Sr3AsSb (Pm-3m) (at 1.5 GPa) was studied in BLYP (remark: doubtful: the gap is so narrow that the bands may be inverted), where its hole mass (harmonic mean over directions) equals 0.074 m_e.
BiScAl2O6 (I-42m) (at 16 GPa) was studied in DFT (PBEsol) (remark: doubtful), where its hole mass (harmonic mean over directions) equals 0.780 m_e.
sodium octafluoroprotactinate (I4/mmm) (ε = +2.4% along [001], all other strain components zero) was studied in DFT (PBEsol) (remark: doubtful), where its hole mass (harmonic mean over directions) equals 3.106 m_e.
Within DFT (PBEsol), caesium germanium iodide (R3m) (biaxially strained by +1% in the (11-20) plane, cell otherwise fixed) is found to have a hole mass (harmonic mean over directions) of 0.157 m_e and a mean in-plane stress, positive in tension of 0.294 GPa.
HfSi5N8 (R-3m) was studied in GFN1-xTB (tight binding), where its hole mass (harmonic mean over directions) equals 1.025 m_e, its shear modulus (Hill average) equals 153.5 GPa, its Young's modulus (Hill average) equals 374.6 GPa, its elastic constant C11 equals 435.4 GPa and its elastic constant C12 equals 94.66 GPa.
ordered Ge1.5Si1.5N4 (R3) was studied in DFT (PBE) (remark: doubtful), where its hole mass (harmonic mean over directions) equals 1.520 m_e.
Within DFT (PBEsol), GeSi11 (Cm) (remark: doubtful: the gap is so narrow that the bands may be inverted) is found to have a hole mass (harmonic mean over directions) of 0.249 m_e.
Within DFT (PBEsol), Bi2MnGeTe5 (P3m1) is found to have a hole mass (harmonic mean over directions) of 0.099 m_e and a largest spin moment on one atom of 4.478 μB.
CdAlInTe4 (I-4) was studied in DFT (PBE), where its hole mass (harmonic mean over directions) equals 0.284 m_e.
ordered Ba0.5Sr0.5Sb2O6 (P2/m) ((001)-plane biaxial strain: -1.5%) was studied in DFT (PBE) (remark: doubtful), where its hole mass (harmonic mean over directions) equals 2.886 m_e.
CuBiSbCl (P3m1) (at 1 GPa) was studied in DFT (LDA) (remark: doubtful), where its hole mass (harmonic mean over directions) equals 0.190 m_e.
Within DFT (PBE), Y6ScGaN8 (C2/m) (-1% uniaxial strain along [001]) is found to have a hole mass (harmonic mean over directions) of 0.423 m_e, an energy relative to the unstrained cell of 1.049 meV/atom and a uniaxial stress, positive in tension of -2.348 GPa.